DFT results

## CsCl-type ZrRh
r2SCAN results
density of states within about 0.2 eV of the Fermi energy: 0.899 states/eV per atom
average band velocity magnitude at E<sub>F</sub>: 5.793 10⁵ m/s

## trigonal InVSbF<sub>6</sub> (P3), -1% biaxial strain parallel to (0001)
LDA+U results
calculated bandgap: 1.8 eV